Computed values

Crystal  Space group  System  Method  Remark  Substitution energy E_sub [eV]
Mn-Ga compound MnGa  R-3m  Pb(Ga) (site 2 of 3), site fraction 1/13  PET-OMat-S (machine-learned potential)  -  1.54
yttrium platinum germanide (YPt2Ge)  Pnma  Al(Ge), site fraction 1/8  vdW-DF-cx  doubtful: it includes the strain energy of another functional's geometry  -0.65
silver gallium telluride (AgGaTe2)  I-42d  Li(Ga), site fraction 1/8  PBEsol+D3(BJ)  doubtful: it includes the strain energy of another functional's geometry  0.20
Nb-Ru-Al compound NbRu2Al  Fm-3m  Cr(Al), site fraction 1/8  DFT-LDA  doubtful: it includes the strain energy of another functional's geometry  2.89
Nb-Mo-Ru compound Nb2MoRu  Fm-3m  W(Mo), site fraction 1/8  rMS-RPBEl  doubtful: it includes the strain energy of another functional's geometry  0.31
Ta-Mo compound Ta7Mo  C2/m  Nb(Ta) (next to 8 Ta), site fraction 1/28  r²SCAN  -  0.02
ordered GaP0.8Sb0.2  Cm  Cd(Ga) (site 3 of 5), site fraction 1/15  DFT-LDA  doubtful: it includes the strain energy of another functional's geometry  0.86
barium silicide (BaSi2)  P6/mmm  Ca(Ba), site fraction 1/12  N12  -  0.44